Simulation summary

Task: estimate the GGA-PBEsol result for cubic calcium titanate (space group Pm-3m, cubic) (P = 2.5 GPa).
Answer: calculated direct gap Eg,dir 2.380 eV
As measured, CaTiO3 (orthorhombic perovskite, Pnma) at ambient pressure has a smallest direct gap of 3.5 eV (Gamma-Gamma, approximate).

Q: What does vdW-DF-cx give for monoclinic ordered Rb2Zn0.5Hg0.5Cl4 (space group Pm, monoclinic) (lattice parameters set to Cs4ZnHgCl8 values)?
A: The calculated direct gap Eg,dir is 3.118 eV.